Calculated properties

Q: What does DFT-PBEsol give for α-quartz SiO2 (P3221)?
A: The bulk modulus K is 30 GPa.
As measured, it has a bulk modulus of 39 GPa (α-quartz).

Q: What does DFT (r2SCAN) give for B20 RuGe (P213)?
A: The bulk modulus K is 186 GPa.

Q: What does PET-OMat-S (machine-learned potential) give for rhombohedral AgAl7 (No. 166)?
A: The bulk modulus K is 75 GPa.

Task: estimate the PET-OMAD-S (machine-learned potential) result for NbVSe5 (Pmn21) (remark: doubtful: it relaxed to a cell whose proportions differ from the given one's by over 8%).
Answer: bulk modulus K 20 GPa

Task: estimate the MACE-MPA-0+D3(BJ) (machine-learned potential) result for orthorhombic Al4PAs3 (No. 25).
Answer: bulk modulus K 92 GPa

Task: estimate the DFT (r2SCAN) result for hexagonal InAs (No. 194).
Answer: bulk modulus K 70 GPa
In the lab, InAs (F-43m) shows a bulk modulus of 58 GPa (300 K).

Q: What does MACE-MPA-0 (machine-learned potential) give for orthorhombic ScTaO4 (No. 65)?
A: The bulk modulus K is 187 GPa.

Q: What does MACE-MPA-0 (machine-learned potential) give for orthorhombic Ta2AuPd (No. 47)?
A: The bulk modulus K is 215 GPa.

Task: estimate the SevenNet-0 (machine-learned potential) result for Cs4AsF (R-3m) (remark: doubtful: it relaxed to a cell whose proportions differ from the given one's by over 8%).
Answer: bulk modulus K 25 GPa

Q: What does MACE-MPA-0 (machine-learned potential) give for monoclinic CrFeB8 (No. 10)?
A: The bulk modulus K is 275 GPa.

Task: estimate the PET-OMAD-S (machine-learned potential) result for LuIn3 (Pm-3m).
Answer: bulk modulus K 63 GPa

Q: What does PET-OMAD-S (machine-learned potential) give for orthorhombic Ca2GaPb (No. 38)?
A: The bulk modulus K is 36 GPa.

Q: What does DFT-PBEsol give for MoTaW2 (P4/mmm)?
A: The bulk modulus K is 285 GPa.

Q: What does DFT-PBEsol give for trigonal ScYN2 (No. 156)?
A: The bulk modulus K is 141 GPa.

Q: What does PET-MAD-S 1.6+D3(BJ) (machine-learned potential) give for rhombohedral Y2ScInN4 (No. 160)?
A: The bulk modulus K is 170 GPa.

Q: What does DFT-PBE give for CuAu-ordered GaAlAs2?
A: The bulk modulus K is 64 GPa.

Q: What does DFT-PBEsol give for rhombohedral Li7BiO6 (No. 146)?
A: The bulk modulus K is 83 GPa.

Q: What does DFT-PBE give for trigonal Al3NP2 (No. 156)?
A: The bulk modulus K is 97 GPa.

Task: estimate the DFT-PBEsol result for cubic Cu (No. 225) (remark: doubtful).
Answer: bulk modulus K 171 GPa
When it is measured, the bulk modulus is 131 GPa (approximate).

Q: What does revPBE+D3(BJ) give for rhombohedral Al2AsSb (No. 160)?
A: The bulk modulus K is 65 GPa.

Q: What does PET-OMat-S (machine-learned potential) give for trigonal Hf4In2CN (No. 164)?
A: The bulk modulus K is 133 GPa.

Task: estimate the DFT-PBE result for tetragonal NbW2 (No. 139).
Answer: bulk modulus K 256 GPa

Task: estimate the GFN1-xTB (tight binding) result for Ag (Fm-3m).
Answer: bulk modulus K 112 GPa
Experimentally, it has a bulk modulus of 103.6 GPa (single crystal, from (C11+2C12)/3, ultrasonic).

Task: estimate the PET-OMAD-S (machine-learned potential) result for monoclinic Y3Sc2Al3N8 (No. 8).
Answer: bulk modulus K 184 GPa